| Compound | Symmetry | Case | Functional | Remark | Result |
|---|---|---|---|---|---|
| bare (01-12) surface of α-Fe2O3 | - | reaction Fe(HCOO)3* + 3 H* (on O) → Fe vacancy holding 3 H + Fe(HCOO)3(g) at a top Fe atom (originally bonded to 5 O), in-plane supercell area: 1.35 nm2 | r2SCAN+rVV10 | not checked against measurements; a state may be metastable; the last uptake includes an O atom's return to its site | E_des(etch product) 4.55 eV |
| α-Al2O3 | R-3c | F–Ge defect pair (F(O)–Ge(Al)), charge -1, spin 1/2, about C1 symmetry, nucleus: O with 4 Al at 1.87 to 1.98 Å, 2.89 Å from the atom with the most spin | HSE06 | this charge is never the stable one | isotropic ¹⁷O HFCC -66.0 MHz; anisotropic ¹⁷O hyperfine coupling constant b (A∥ = a + 2b) -5.68 MHz; ¹⁷O nuclear quadrupole coupling e²Qq/h 2.55 MHz; η_Q 0.53; net spin within the atom's Voronoi cell 0.058 electrons; s-orbital spin population in the atom's PAW sphere 0.007 electrons |
| reaction Al(CH3CH(CH2)CH3)3* → Al(CH3CH(CH2)CH3)2* + CH3CH(CH2)CH3* on Al/Cu-terminated η2-CuAl(001) (axes b < c < a) | - | - | harmonic transition-state theory on RPBE//rev-vdW-DF2 | a pose with a barely broken bond is lower; the reactant is unbound in this method, so this means little | log10 of the forward rate coefficient in s⁻¹ at 200 °C 8.6; log10 of the forward rate coefficient in s⁻¹ at 300 °C 9.2; log10 of the forward rate coefficient in s⁻¹ at 400 °C 9.7 |
| gas-phase protolysis Hf(N(CH3)2)3Cp + N2H4 → Hf(N(CH3)2)2(NH2NH)Cp + HN(CH3)2 | - | - | ωB97M-V//ωB97X-D3(BJ) | - | Eckart transmission coefficient for the highest-energy transition state at 100 °C 1.8; Eckart transmission coefficient for the highest-energy transition state at 200 °C 1.5; Eckart transmission coefficient for the highest-energy transition state at 300 °C 1.3; Eckart transmission coefficient for the highest-energy transition state at 400 °C 1.2 |
| a single Si adatom on Os(0001) | - | - | PBEsol | not checked against measurements | adsorption energy referenced to the isolated gas-phase atom (negative if bound) -6.036 eV |
| zinc-blende InP | - | N–vacancy defect pair (N(P)–V(P)), charge -1, C1 symmetry, local vibrational mode: the highest of 3 | r²SCAN | - | KE(defect N)/KE(mode) 0.95; normalized kinetic energy distribution (KED) weight in the mode for a neighboring In atom 2.23 Å away from the defect's N 0.02; angle between ⟨111⟩ and the displacement of the defect N atom 17 deg |
| diffusion of the pair of substitutional S and a vacancy on Ni sites along the coincidence interface of NiAl(110) with Ru(0001) | - | 8:15 lattice match, 30° rotation, strains of -0.2% and -2.2% in Ru | r²SCAN | this method missed its lab check; an idealized interface; a path might leave an antisite behind; may depend on the cell's width; a lower path may exist | ΔE_m ([1-10]) 3.04 eV; lowest-direction migration energy relative to bulk 0.16 eV; migration barrier in the easiest direction minus the bulk's, plus the segregation energy -2.24 eV |
| a-SiO2 surface at a coverage of 4.1 OH/nm² | - | band of the Si-O stretch of OH bonded to Si (the higher in wavenumber of 2 such; one mode per cell) at the reacting site before the step O-H* + O-HfBr3* → (O)2HfBr2* + HBr (earlier: HfBr4 binds at O-H and loses Br as HBr), slab model with a cell area of 1.5 nm² | rev-vdW-DF2 | such values missed their lab check in r2SCAN+rVV10; one small patch, and a learned potential made the glass | harmonic vibrational frequency 1031 1/cm |
| BSG (Si30B8O72, B:Si = 4:15) | - | one He atom, lowest-energy site in one cell, centered 3.18 Å from the nearest atom of the pristine glass, shortest contact He–O 3.19 Å | r2SCAN on r2SCAN+rVV10 geometries | not checked against measurements; the glass is a bond-switching model | dissolution energy (referenced to the free gas, negative if favorable) -0.01 eV |
| w-AlN | - | Hf dopant on an Al site (Hf(Al)), net spin moment: 1 μB for charge 0, 2 μB for charge -1 | DD-r2SCAN | the spin is unsure; such values missed their lab check | vertical absorption energy for exciting an electron from the defect at charge -1 to the conduction band 1.67 eV; vertical emission energy for radiative capture of a hole by the defect in charge state -1 4.98 eV |
| intermediate that forms as the HF2⁻ ion splits the Ge–O bond of an aqueous Ge(SiH3)3-OH cluster used to model SiGe | - | 3 further explicit waters, etchant at 1 mol/L, associative path; at this point: adduct | B3LYP-D4/C-PCM | - | Ge-O bond distance (bond to the leaving group) 2.522 Å; new Ge–F bond length 1.895 Å; angle between the newly bound group and the leaving group at the reaction center 178 deg |
| the aqueous cleavage of the Mo-O bond of MoO2(OH)-OMoO2OH (a cluster model of MoO3) by HF2⁻ | - | 2 further explicit waters, etchant at 1 mol/L, a path on which the metal first binds the new group | r2SCAN-D4/SMD//B3LYP-D4 | this method missed its lab check; includes the metal's uptake of water; the metal may hold too few waters; forms with a further bridge, which can be much lower, were left out | Gibbs free energy of association of the separated reactants into the reactant complex at 25 °C -28.7 kJ mol⁻¹; ΔG‡(TS1) vs. separated reactants (Mo–F formation, 25 °C) -20.4 kJ mol⁻¹; ΔG for forming the first intermediate, with the bond unbroken and a new non-water ligand on the metal, from the separate reactants at 25 °C -49.1 kJ mol⁻¹; free energy of the Mo–F bond-forming/H-transfer transition state TS2 at 25 °C relative to the reactants at infinite separation -38.4 kJ mol⁻¹; G(INT2) − G(separated reactants) at 25 °C (bond intact, new non-aqua ligand on the metal) -49.0 kJ mol⁻¹; G(TS3, H transfer) − G(isolated reactants) at 25 °C -39.9 kJ mol⁻¹ |
| layered hexagonal (held flat) AlN with Ga on 12.5% of the cation sites and Gd on 12.5% of the cation sites | - | stress-free, one quasi-random Al36Ga6Gd6N48 cell | r2SCAN+rVV10 | - | average Bader charge per Al atom 2.51 e; average Bader charge per Gd atom 1.86 e; average Bader charge per Ga atom 1.67 e; average Bader charge per N atom -2.32 e |
| Nb at the Σ13 (31-40)[0001] STGB in hcp Ru | - | Ru substitutional site, 0.7 Å off the boundary plane, 1 solute/0.83 nm² | r²SCAN | this method missed its lab check | segregation energy relative to a substitutional site in bulk Ru (negative = favorable segregation) -0.46 eV |
| 2H-MoS2 | P63/mmc | Se on S's site, 2H polytype, at the measured lattice, charge 0, atom: S with 3 Mo at 2.40 Å, 3.4 Å from the defect | r²SCAN | - | QTAIM atomic charge of S in the ground state -0.63 e; change in S Bader charge relative to the perfect crystal -0.01 e |
| amorphous oxide with a metal composition of In:Ga:Zn = 2:1:3 | - | In atom (neighbours O at 2.08, 2.10, 2.15, 2.23, 2.25 and 2.43 Å; nearest metal Zn at 2.83 Å; 2.58 Å from the defect) at interstitial H (charge +1; as a hydroxyl; nearest metals In at 2.6 Å, Ga at 2.6 Å, In at 2.7 Å, In at 3.1 Å and In at 3.2 Å) | HSE06 ΔSCF on r2SCAN geometries | not checked against measurements; a learned potential made the glass; includes a lasting rearrangement of the glass; without the cell's charged background, about 0.2 eV higher per unit of positive charge | In 3d XPS binding energy shift vs. the mean over In atoms in the defect-free film 0.04 eV |
| vitreous As2Se3 | - | reaction As-Se + H2 → As-H + H-Se of one molecule with one As-Se bond, attack on As bonded to 3 Se, cleaving one typical 2.45 Å bond to Se that bridges 2 As at 85° | r2SCAN on r2SCAN+rVV10 geometries | not checked against measurements; a learned potential made the glass | E(pre-reaction complex) − E(empty glass) − E(free molecule) 0.60 eV |
| PtAl2 | Fm-3m | freestanding [100]-oriented nanowire, 1.15 nm in diameter,, periodic Al24Pt12 cell of 36 atoms, current parallel to the wire, at 300 K | r²SCAN | not checked against measurements; partly reconstructed from the ideal cut | ballistic conductance G_b with E_F shifted by -0.2 eV 5.60 G₀; ballistic conductance G_b with E_F shifted by -0.1 eV 5.53 G₀; ballistic conductance G_b with E_F shifted by +0.1 eV 5.41 G₀; ballistic conductance G_b with E_F shifted by +0.2 eV 5.51 G₀ |
| P-doped ZnSe (F-43m, 6.25% of Se sites substituted, 1.4×10²¹ cm⁻³) | - | periodically doped with neutral impurities, r2SCAN cell parameters from before doping, excluding SOC | HSE06 on r2SCAN geometries | not checked against measurements | energy shift upon doping of the lowest component of the split valence band maximum -0.594 eV; spectral weight (SW) of the lowest of the levels split from the top of the valence band 8 %; doping shift ΔE_v of the second-lowest-energy component of the split VB edge 0.214 eV; SW of the 2nd-lowest VBM sublevel 90 % |
| adsorbed (CH3)2NNH2 on Ir(111) with preadsorbed Cl at 7.8 atoms/nm² | - | periodic surface cell of 1.03 square nanometres | RPBE//rev-vdW-DF2 | the same calculation in rev-vdW-DF2 missed its lab check on clean surfaces; the search may have missed a lower arrangement of the layer | adsorbate binding energy (negative = attractive) 0.64 eV; weakening of adsorption relative to the clean surface (positive if weaker) 1.11 eV |
| m-HfO2 | - | Ti–N defect pair (Ti(Hf)–N(i)), M_tot = 0 μ_B at q = +3, M_tot = 1 μ_B at q = +2, metastable state at q = +3 | r²SCAN | such values missed their lab check | structural relaxation energy of the q = +3 state from the atomic positions of the q = +2 state 1.09 eV; Huang–Rhys factor for lattice relaxation after the charge-state change +2 → +3, evaluated in charge state +3 25; ħΩ (charge +3, +3/+2 configuration coordinate) 37 meV; structural relaxation energy of the q = +2 state from the atomic positions of the q = +3 state 1.27 eV; Huang–Rhys factor for lattice relaxation after the charge-state change +3 → +2, evaluated in charge state +2 29; ħΩ (charge +2, +3/+2 configuration coordinate) 38 meV |
| 4H-SiC | P63mc | Cl–vacancy defect pair (Cl(C)–V(Si)), C_h–Si_k site pair, total magnetization 2 μ_B (q = +1) and 1 μ_B (q = 0) | DD-r2SCAN | the spin is unsure; such barriers missed their lab check, and real ones can be far lower | ΔE_b for e⁻ capture (Marcus), initial charge state +1 1.61 eV; non-radiative hole-capture barrier by Marcus theory, starting from charge state 0 1.23 eV |
| cubic In2O3 | - | B dopant on an O site (B(O)), q = +5, off-site relaxation to a geometry resembling B_i + neighboring vacancy | PBEsol (partly with r2SCAN force constants) + T-matrix | not checked against measurements; the defect's scattering is probably a little low; a charged defect's resonance can depend on the cell's size | lowest resonance frequency of phonon scattering from scattering phase shifts, sharp and broad resonances alike 2.0 THz |
| breaking of the Si-O bond of Si(OH)F2-OH by HF and HCl together in aqueous medium | - | 3 additional explicit water molecules, 1 M preassociated etchant, associative pathway | ωB97M-V/C-PCM//B3LYP-D4 | this method missed its lab check; the change with temperature is unreliable | log10 of the Eyring rate constant per bond (s⁻¹) at 80 °C and 1 M preassociated etchant 4.6 |